threefold-coordinated Ge atom bonded to two Ge and one O, close to the SiO<sub>2</sub>/Ge(001) interface (0.6 Å into the Ge from interface 1, total charge 0, reaction: Ge• + HCl → Ge-Cl + H) was studied in LC-ωPBE (remark: one path at one site in one model; the released atom ends up bonded, not free; an end point may not be fully relaxed; may include a change elsewhere in the stack; the path dips below its start; not checked against measurements), where its energy of the initial state relative to the neutral dangling bond alone and HCl in the gas equals 0.46 eV.
a Ge dangling bond (backed by two Ge and one Si) near the interface of SiO2 on relaxed Si0.25Ge0.75(001) (0.5 Å into the Si0.25Ge0.75 from interface 2, total charge 0, reaction: Ge• + HCl → Ge-Cl + H) was studied in HISS (remark: one path at one site in one model; not checked against measurements), where its energy of the initial state relative to the neutral dangling bond alone and HCl in the gas equals 0.06 eV, its energy of the final state relative to the neutral dangling bond alone and HCl in the gas equals 1.20 eV and its reaction energy from separated reactants to separated products equals 1.11 eV.